formula, symmetry, system, method, remark, specific surface energy [J/m^2], measured
HfN, P63/mmc, "(10-10) surface, 5.4 Å film", vdW-DF-C09, doubtful: it includes the strain energy of another functional's geometry, 2.63, -
PtPdGeSi (0 1 0) surface, "Pmc21, orthorhombic", 6.1 Å film, PET-MAD-S 1.6 (machine-learned potential), -, 1.60, -
Ga2BSbAs2 (11-20) surface, "P3m1, trigonal", 9.7 Å film, r2SCAN+D3(BJ)-ATM, -, 0.86, -
PtPdSi (1 0 0) surface, "I-4m2, tetragonal", 6.1 Å film, PBEsol, doubtful, 1.46, -
ordered Ga0.5In0.5P0.5Sb0.5 (11-20) surface, "R3m, rhombohedral", 4.2 Å film, PBE, doubtful: it includes the strain energy of another functional's geometry, 0.38, -
rutile TiO2 (1 0 1) surface, "P42/mnm, tetragonal", 12.5 Å film, PET-MAD-S 1.6 (machine-learned potential), -, 1.28, "TiO2 (rutile, P42/mnm): mean surface energy = 2.2 J/m² (anhydrous surface)"
ordered In0.5Ga0.5Sb (11-20) surface, "P3m1, trigonal", 6.7 Å film, PBE, doubtful: it includes the strain energy of another functional's geometry, 0.31, -
Cu3Au-type VPt3 (1 1 1) surface, -, 4.5 Å film, PBEsol, -, 1.90, -
InAlPAs, P3m1, "(11-20) surface, 6.1 Å film", WC, doubtful: it includes the strain energy of another functional's geometry, 0.70, -
MgHg2 (1 1 0) surface, "I4/mmm, tetragonal", 10.8 Å film, SevenNet-0 (machine-learned potential), -, 0.18, -
WN (10-10) surface, "P63/mmc, hexagonal", 9.8 Å film, PBE, doubtful: it includes the strain energy of another functional's geometry, 1.99, -
osbornite (TiN), -, "(0 0 1) surface, 8.5 Å film", PET-OMAD-S (machine-learned potential), -, 1.35, -